Calculated properties

Within hybrid DFT (HSE06), the Sr_Hf–Si_Hf pair in m-hafnium oxide (remark: some electrons of Si_Hf–Sr_Hf(-4) may be the host's own) is found to have a magnetic moment (q = -4) of 0 Bohr magnetons.